Simulation summary

| Crystal | Case | Theory | Remark | Result |
|---|---|---|---|---|
| aluminum nitride | Zn on the Al site adjacent to Y on the Al site, charge 0, spin 1/2, about Cs symmetry, nucleus: Al with 4 N at 1.85 to 1.89 Å, 1.87 Å from the atom with the most spin, mean of 2 alike | r2SCAN on HSE06 geometries | - | quadrupole coupling eQVzz/h of ²⁷Al -4.36 MHz; net spin on the atom (in its Voronoi cell) -0.004 electrons |
| surface reaction cyclo[CH$_{2}$CH$_{2}$CH$_{2}$CHCH]* -> cyclo[CH$_{2}$CH$_{2}$CHCHCH]* + H* on mixed Ni–Si-terminated NiSi(010) (cell setting with b < a < c) | - | r2SCAN+rVV10//rev-vdW-DF2 | not checked against measurements | reaction energy (each species adsorbed separately) 0.19 eV |